## Cu₂ZnGeTe₂S₂ (space group Fmm2)
DFT-r2SCAN results
11 component of the elastic stiffness tensor in Voigt notation: 106 GPa
12 component of the elastic stiffness tensor in Voigt notation: 27.5 GPa
13 component of the elastic stiffness tensor in Voigt notation: 52.2 GPa
22 component of the elastic stiffness tensor in Voigt notation: 125 GPa
23 component of the elastic stiffness tensor in Voigt notation: 50.3 GPa
33 component of the elastic stiffness tensor in Voigt notation: 91.0 GPa

## rubidium vanadium selenide RbVSe₂ (space group Fddd)
r2SCAN+rVV10 results
44 component of the elastic stiffness tensor in Voigt notation: 5.2 GPa
55 component of the elastic stiffness tensor in Voigt notation: 5.2 GPa
66 component of the elastic stiffness tensor in Voigt notation: 11.4 GPa

## C10H5Cl2NO2 (space group P-1)
r2SCAN+rVV10 results
11 component of the elastic stiffness tensor in Voigt notation: 20.4 GPa
12 component of the elastic stiffness tensor in Voigt notation: 9.2 GPa
13 component of the elastic stiffness tensor in Voigt notation: 9.9 GPa
22 component of the elastic stiffness tensor in Voigt notation: 25.3 GPa
23 component of the elastic stiffness tensor in Voigt notation: 11.0 GPa
33 component of the elastic stiffness tensor in Voigt notation: 29.6 GPa

## C₁₆H₂₄CoKO₁₀ (space group R3)
r2SCAN+rVV10 results
11 component of the elastic stiffness tensor in Voigt notation: 19.0 GPa
12 component of the elastic stiffness tensor in Voigt notation: 8.3 GPa
13 component of the elastic stiffness tensor in Voigt notation: 8.0 GPa
33 component of the elastic stiffness tensor in Voigt notation: 17.3 GPa
44 component of the elastic stiffness tensor in Voigt notation: 2.2 GPa
14 component of the elastic stiffness tensor in Voigt notation: -0.1 GPa

## gallium aluminum nitride GaAl₃N₄ (space group Cm)
DFT-r2SCAN results
44 component of the elastic stiffness tensor in Voigt notation: 125 GPa
55 component of the elastic stiffness tensor in Voigt notation: 137 GPa
66 component of the elastic stiffness tensor in Voigt notation: 119 GPa
15 component of the elastic stiffness tensor in Voigt notation: 16.4 GPa
25 component of the elastic stiffness tensor in Voigt notation: -15.3 GPa
35 component of the elastic stiffness tensor in Voigt notation: -14.3 GPa

## silver nickel fluoride Ag₄NiF₇ (space group P-1)
r2SCAN+U results
44 component of the elastic stiffness tensor in Voigt notation: 6.8 GPa
55 component of the elastic stiffness tensor in Voigt notation: 17.0 GPa
66 component of the elastic stiffness tensor in Voigt notation: 24.1 GPa
14 component of the elastic stiffness tensor in Voigt notation: -8.4 GPa
15 component of the elastic stiffness tensor in Voigt notation: 18.7 GPa
16 component of the elastic stiffness tensor in Voigt notation: -24.3 GPa

## Ca₇Pt₂Au₂ intermetallic (space group Imm2)
DFT-r2SCAN results
11 component of the elastic stiffness tensor in Voigt notation: 66.6 GPa
12 component of the elastic stiffness tensor in Voigt notation: 39.2 GPa
13 component of the elastic stiffness tensor in Voigt notation: 39.7 GPa
22 component of the elastic stiffness tensor in Voigt notation: 59.8 GPa
23 component of the elastic stiffness tensor in Voigt notation: 28.5 GPa
33 component of the elastic stiffness tensor in Voigt notation: 64.7 GPa

## La2Au3Si (space group Pmm2)
DFT-r2SCAN results
11 component of the elastic stiffness tensor in Voigt notation: 72.6 GPa
12 component of the elastic stiffness tensor in Voigt notation: 70.1 GPa
13 component of the elastic stiffness tensor in Voigt notation: 67.9 GPa
22 component of the elastic stiffness tensor in Voigt notation: 165 GPa
23 component of the elastic stiffness tensor in Voigt notation: 89.3 GPa
33 component of the elastic stiffness tensor in Voigt notation: 150 GPa

## Y₈Ag₂Ga intermetallic (space group C2/m)
DFT-r2SCAN results
46 component of the elastic stiffness tensor in Voigt notation: -0.3 GPa

## C₁₀H₂₄GaN₃ (space group P-1)
r2SCAN+rVV10 results
24 component of the elastic stiffness tensor in Voigt notation: 2.4 GPa
25 component of the elastic stiffness tensor in Voigt notation: 1.1 GPa
26 component of the elastic stiffness tensor in Voigt notation: -1.4 GPa
34 component of the elastic stiffness tensor in Voigt notation: 3.5 GPa
35 component of the elastic stiffness tensor in Voigt notation: 0.1 GPa
36 component of the elastic stiffness tensor in Voigt notation: 0.2 GPa

## Sm₂Tl intermetallic (space group Pmmn)
DFT-r2SCAN results
11 component of the elastic stiffness tensor in Voigt notation: 88.8 GPa
12 component of the elastic stiffness tensor in Voigt notation: 23.8 GPa
13 component of the elastic stiffness tensor in Voigt notation: 54.6 GPa
22 component of the elastic stiffness tensor in Voigt notation: 93.7 GPa
23 component of the elastic stiffness tensor in Voigt notation: 26.1 GPa
33 component of the elastic stiffness tensor in Voigt notation: 95.0 GPa

## Mg₃RhGa₃ intermetallic (space group C2/m)
DFT-r2SCAN results
44 component of the elastic stiffness tensor in Voigt notation: 31.0 GPa
55 component of the elastic stiffness tensor in Voigt notation: 47.8 GPa
66 component of the elastic stiffness tensor in Voigt notation: 32.2 GPa
15 component of the elastic stiffness tensor in Voigt notation: -0.4 GPa
25 component of the elastic stiffness tensor in Voigt notation: 8.0 GPa
35 component of the elastic stiffness tensor in Voigt notation: -0.6 GPa